| Compound | Symmetry | Case | Theory | Remark | Result |
|---|---|---|---|---|---|
| Ta–N bond scission in TaO(OH)₂-NHTaO(OH)₂ (oxidized Ta nitride surface cluster) by aqueous H₂O₂ with retention of the O–O bond | - | 3 additional explicit water molecules, 1 M etchant, pathway in which the metal first binds the incoming group | ωB97M-V/SMD//B3LYP-D4 | this method missed its lab check; includes the metal's uptake of water; the metal may hold too few waters; forms with a further bridge, which can be much lower, were left out | electronic energy of the reactant complex relative to the separated reactants -158.0 kJ/mol; electronic energy of the first transition state relative to the separated reactants (Ta-O forms) -155.5 kJ/mol; electronic energy of the first intermediate relative to the separated reactants (with the bond whole and a new group other than water on the metal) -168.9 kJ/mol; electronic energy of the second transition state relative to the separated reactants (2 H transfers) -152.0 kJ/mol; electronic energy of the second intermediate relative to the separated reactants (with the bond whole and a new group other than water on the metal) -167.8 kJ/mol; electronic energy of the product complex relative to the separated reactants -200.2 kJ/mol |
| freestanding (001)-oriented tetragonal HfO₂ (P42/nmc) thin film with a thickness of 6 cation layers | - | planes indexed using lattice constants 3.6, 3.6, 5.2 Å, after adsorption of 4 H₂O on each face of the 25 Å² cell | r2SCAN on r2SCAN+rVV10 geometries | not checked against measurements; the film left that phase as it relaxed, and what it became depends on the search; some molecules are loosely bound and turn easily; sensitive to the arrangement of H | magnitude of the difference between its faces' vacuum levels 1.27 eV |
| zinc blende SiC | - | vanadium-on-Si substitution | r2SCAN meta-GGA | - | distance from the V atom to its nearest neighbour, C (charge 0) 1.96 Å; displacement of the V atom from the lattice site (charge 0) 0.01 Å |
| F loss from SiFI₂* to give SiI₂* and F* on Si-terminated C49-TiSi₂(021) (a axis shortest, b axis longest) | - | - | r2SCAN+rVV10//rev-vdW-DF2 | not checked against measurements; an adsorbate has partly split | reaction energy (each species adsorbed separately) -0.18 eV |
| CH₂ over Ir(111) partly covered by a (2×2) O adlayer of one-quarter monolayer in fcc threefold hollows | - | coverage 0.98 per nm², reacted: split into CH (on Ir and O) and H (on Ir), 1 C-H bond opened | r2SCAN+rVV10 | not checked against measurements; other products may be lower | reactive adsorption energy from the gas (negative if exothermic) -4.57 eV |
| wurtzite AlN with 37.5% Sc on the cation sublattice | - | relaxed lattice parameters and positions (zero stress), one Al₃₀Sc₁₈N₄₈ SQS, no configurational averaging | r2SCAN+rVV10 | - | lattice constant a 3.281 Å; lattice constant c 5.001 Å |
| Al1 Li1 | Fd3̄m | missing Al atom | RPBE | the same calculation in r2SCAN missed its lab check on diffusion in compounds; its lowest form is Li vacancy plus Li on Al's site | migration barrier 1.21 eV; migration barrier counted from the lowest metastable state on its path 0.81 eV |
| Si | - | substitutional N impurity adjacent to a substitutional B impurity, most stable geometry for each charge state | r2SCAN meta-GGA | - | transition level above valence band (0/-1) 0.65 eV; pressure coefficient of the transition level's height above the valence band (0/-1) -11 meV/GPa; pressure coefficient of the transition level's depth below the conduction band (0/-1) -7 meV/GPa |
| amorphous SiO₂ surface bearing 4.1 OH groups per nm² | - | (cyclopentadienyl)tris(dimethylamido)hafnium adsorbed on a full inhibitor layer of butyltrihydroxysilane (bound by Si(nBu)(OH)3 + H* → SiC4H11O2* + H2O; 2.8 per nm²), less one molecule per cell,, slab cell with a surface area of 1.45 nm² | r2SCAN+rVV10 | not checked against measurements; a better pose may have been missed; one patch of a glass that a learned potential made; the slab has a lower form | molecular adsorption energy (negative if bound) -0.82 eV |
| zinc blende CdS | F4̄3m | W-on-Cd substitution | DD-RSH-CAM | - | distance from the W atom to its nearest neighbour, S (charge +4) 2.18 Å; displacement of the W atom from the lattice site (charge +4) 0.05 Å; distance from the W atom to its nearest neighbour, S (charge +3) 2.24 Å; displacement of the W atom from the lattice site (charge +3) 0.03 Å; distance from the W atom to its nearest neighbour, S (charge +2) 2.32 Å; displacement of the W atom from the lattice site (charge +2) 0.02 Å |
| the gas-phase dissociation CF3C≡CF → CF3 + C2F | - | parent molecule: tetrafluoropropyne | ωB97M-V//ωB97X-D3(BJ) | not checked against measurements | bond dissociation energy at 0 K 5.36 eV |
| an isolated pair of neutral Mo and Sb atoms | - | lowest electronic state found, relative to the separate atoms | scalar-relativistic Hartree-Fock | not checked against measurements | interaction energy (2.4 Å apart) 0.578 eV |
| gaseous ClF4⁻ | - | singlet, anion of: chlorine tetrafluoride | ωB97X-D3(BJ) | - | zero-point energy 0.214 eV; lowest harmonic wavenumber 192 cm-1; highest harmonic wavenumber 570 cm-1 |
| InGaZnO₄ (amorphous, quench rate = 3 K/ps) | - | O atom (bonded to 2 Ga and 1 Zn at 1.81 to 1.95 Å), no defects, quench #1 | HSE06 on r2SCAN geometries | such values missed their lab check; a learned potential made the glass | quadrupole coupling C_Q of ¹⁷O 4.94 MHz |
| freestanding (101)-oriented tetragonal HfO₂ (P42/nmc) thin film with a thickness of 6 cation layers | - | indexed on a 3.6 × 3.6 × 5.2 Å cell, bare, doped with 1 Al for Hf and 1 interstitial H per 45 Å² cell, dopants in the second cation layer | PBEsol on r2SCAN+rVV10 geometries | the same calculation in r2SCAN+rVV10 missed its lab check; the doped film is only metastable; the doped film is only metastable with the dopants in the middle | segregation energy from the film's middle (negative if favorable) -0.396 eV per Al |
| the gas-phase reaction Ru(dmpd)2 → Ru(CH3C(CH2)CHC(CH2)CH2) + Hdmpd | - | Hdmpd: 2,4-dimethyl-1,3-pentadiene, dmpd: 2,4-dimethylpentadienyl | ωB97M-V//PBE0-D3(BJ) | not checked against measurements | reaction enthalpy at 298 K 398.5 kJ/mol |
| P2O5-SiO2 glass with an atomic ratio Si:P of 8:1 (model composition Si₃₂P₄O₇₄) | - | one HCl molecule, most stable location in one simulation box, center-to-nearest-atom distance in undisturbed glass: 2.68 Å, shortest contact: H···O 1.59 Å | r2SCAN+rVV10 | not checked against measurements; the glass is a bond-switching model; for the intact gas, which may also react with the glass | solution energy (from the free gas, negative if bound) -0.39 eV; zero-point correction to the solution energy 0.06 eV |
| GaN | F-43m | slip by 1/6[11-2] on (111), in the glide set | r2SCAN meta-GGA | not checked against measurements | unstable stacking fault energy (relaxed only along the normal) 1843 mJ/m²; fraction of the slip at the energy's maximum (relaxed only along the normal) 0.5; greatest restoring stress (relaxed only along the normal) 32.55 GPa; fault energy after the whole slip (relaxed only along the normal) -53.7 mJ/m² |
| the gas-phase ion-pair formation e⁻ + IrOI2 → IrOI⁺ + I⁻ + e⁻ | - | - | CCSD(T)//ωB97X-D3(BJ) | not checked against measurements; some of this molecule's thresholds have a large triples correction; a ground state's spin is unsure | thermochemical threshold energy at 0 K 8.56 eV |
| clean TiN(100) | - | reaction Ru(chd)(CO)3 → Ru(chd)(CO)2* + CO* (Ru(chd)(CO)3 = tricarbonyl(1,3-cyclohexadiene)ruthenium) at a full inhibitor layer of butanal (bound by butanal → C4H7O* + ½ H2; 5.6 per nm²), less one molecule per cell,, slab cell with a surface area of 1.78 nm² | r2SCAN+rVV10 | - | Bader charge of the reacting Ti atom at the transition state 1.88 e; Bader charge of the reacting Ru atom at the transition state 0.73 e; Bader charge of the reacting C atom at the transition state 0.87 e |
| pseudomorphic rhodium on iridium (100) | - | - | DFT (PBEsol) | the same calculation in r2SCAN+rVV10 missed its lab check on wetting | energy per atom to add monolayer 1 from the unstrained bulk metal (negative if it wets) -0.29 eV; energy per atom to add monolayer 2 from the unstrained bulk metal 0.07 eV; energy per atom to add monolayer 3 from the unstrained bulk metal 0.01 eV; change in surface energy from the first monolayer, against the bulk metal -0.63 J/m²; binding energy per atom of the first monolayer against free atoms (positive if bound) 6.96 eV; energy per atom to bury the first monolayer under the substrate's top layer 0.30 eV |
| gaseous Ni(CH2CHCH2)(SiH3) | - | - | ωB97X-D3(BJ) | - | dipole moment 3.57 D |
| adsorbed SiH₄ on Mo(110) with preadsorbed Cl at 8.9 atoms/nm² | - | lateral cell area: 1.12 nm² | optB88-vdW//rev-vdW-DF2 | the same calculation in rev-vdW-DF2 missed its lab check on clean surfaces; an adsorbed state may be short-lived; it may split as it lands | adsorption energy (negative if bound) -0.25 eV |
| gas-phase DEA channel RuI(CO)₃ + e⁻ → RuI(CO)₂⁻ + CO | - | - | r2SCAN-D4//ωB97X-D3(BJ) | not checked against measurements | thermochemical threshold energy at 0 K -1.33 eV |